Computed values

Calculations on a neutral Ti vacancy (V(Ti)) (site 2 of 3) in ordered Zr0.25Ti0.75Sb0.5P0.5 (No. 156) (32-atom supercell) with DFT-r2SCAN yield a density of states within about 0.4 eV of the Fermi level of 0.520 states/eV per atom.

Calculations on In3Al2Ga2P2As5 (Cm) with N12 yield a mean electron effective mass of 0.06 electron masses.

Calculations on MgIrZn2 (No. 69) with DFT-r2SCAN yield a density of states within about 0.4 eV of the Fermi level of 0.327 states/eV per atom.

With r2SCAN+D3(BJ), we obtain for a neutral Nb vacancy (V(Nb)) (site 1 of 2) in Nb6C3N (No. 146) (40-atom supercell) a density of states within about 0.4 eV of the Fermi level of 0.427 states/eV per atom.

With DFT-PBEsol, we obtain for a thin (010)-oriented layer of Ni5Al (approximately 11 Å thick, {110} in cubic notation, with copper replacing the outermost nickel) a density of states within about 0.2 eV of the Fermi level of 0.995 states/eV per atom, a spin polarisation near the Fermi level of -23.18 % and a largest spin moment on one atom of 0.270 μB.

With DFT-HSE06, we obtain for Sb substituting for Ge (site 7 of 7) in SnSi6Ge7 (Cm) (1 in 21) (remark: doubtful) a substitution energy of 1.21 eV.

With DFT-PBEsol, we obtain for Sr4Zn3SF13 (No. 189) (middle dopant–dopant configuration) (remark: doubtful: the cell's symmetry or starting geometry may have kept it from a lower structure) an interaction energy of the pair (negative for attraction) of 0.397 eV.

With SevenNet-0 (machine-learned potential), we obtain for YSc2Al2N5 (No. 12) an elastic Debye temperature of 714.0 K.

With DFT-PBEsol, we obtain for La2Sc3 (No. 166) a formation energy of 0.06 eV per atom.

Calculations on SrNiSi3 (100) (No. 107) (d_slab = 8.3 Å) with DFT (LDA) (remark: doubtful: it includes the strain energy of another functional's geometry) yield a surface energy of 1.18 J/m².

Calculations on a neutral Mo vacancy (V(Mo)) (site 2 of 4) in Nb2Mo3 (No. 123) (40-atom supercell) with BEEF-vdW yield a density of states within about 0.4 eV of the Fermi level of 0.703 states/eV per atom.

Calculations on ordered Hf0.6Zr0.4SSe (No. 8) with PET-OMAD-S+D3(BJ) (machine-learned potential) yield a formation energy of -1.51 eV per atom.